Calculated properties

Within PBE-D3, SiMe3(NMe2), 200 °C is found to have a reaction energy on oxide of -0.72 eV, a log₁₀ of the oxide selectivity S_oxide of 8.20 and a log10 of the fractional coverage of the slower surface of -7.72. Within B3LYP-D3(BJ), N,1,1,1-tetramethylgermanamine (150 °C) is found to have a reaction energy on oxide of -0.66 eV. Within PBE-D3, BEtCl2, 150 °C is found to have a reaction energy on oxide of -0.50 eV, a log₁₀ of the oxide selectivity S_oxide of -2.80, a base-10 logarithm of the exposure in Pa·s needed to coat the hole of 1.52 and a log10 of the fractional coverage of the slower surface of -1.95. Within B3LYP-D3(BJ), B(C(C(F)(F)F)C(F)(F)F)(N(C)CC(F)(F)F)2, 450 °C is found to have a reaction energy on oxide of -0.73 eV. B(iPr)(SMe)2, 250 °C was studied in PBE-D3, where its reaction energy on oxide equals -0.43 eV and its log₁₀ of the oxide selectivity S_oxide equals -0.26.